Crystal	Space group	System	Method	Remark	Radial force constant k$_r$ between Pb and each of its 4 nearest As neighbours [eV/Å²]
zinc-blende indium arsenide	F$\bar{4}$3m, #216	Pb$_\text{In}$, in the q = +1 charge state	DFT-r2SCAN	the host's gap nearly or wholly closes in this functional	5.0